amorphous mixed oxide of indium, gallium and zinc in the atomic proportions 5:1:3, O atom (neighbours In at 2.05 Å (which has 5 O), Zn at 2.05 Å (4 O), Zn at 2.06 Å (4 O), In at 2.16 Å (5 O); 2.5 Å from the defect) at an O vacancy (charge +2; the missing O was bonded to 2 In and 2 Zn; nearest metals In at 2.3 Å, In at 2.5 Å, Zn at 2.5 Å, Zn at 2.7 Å and Zn at 2.8 Å), 1 eV broadening applied, energy calibrant: measured ZnO peak / LAK with a full core hole on r2SCAN geometries (remark: not checked against measurements; a learned potential made the glass; includes a lasting rearrangement of the glass) / peak cross-section of the O K-edge absorption (1st of 4 peaks) 0.99 Mb / peak cross-section of the O K-edge absorption (2nd of 4 peaks) 1.05 Mb / peak cross-section of the O K-edge absorption (3rd of 4 peaks) 0.68 Mb / peak cross-section of the O K-edge absorption (4th of 4 peaks) 0.63 Mb
In-Ga-O in the amorphous phase (In:Ga at. ratio 1:5), O atom (neighbours Ga at 1.83 Å (which has 4 O), Ga at 1.86 Å (4 O), In at 2.15 Å (6 O)), non-defective cell, melt-quench realization 6, spectrum broadened by 1 eV, photon energies calibrated using the experimental ZnO peak / LAK with a full core hole on r2SCAN geometries (remark: not checked against measurements; a learned potential made the glass) / peak cross-section of the O K-edge absorption (1st of 4 peaks) 1.30 Mb / peak cross-section of the O K-edge absorption (2nd of 4 peaks) 0.83 Mb / peak cross-section of the O K-edge absorption (3rd of 4 peaks) 0.61 Mb / peak cross-section of the O K-edge absorption (4th of 4 peaks) 0.43 Mb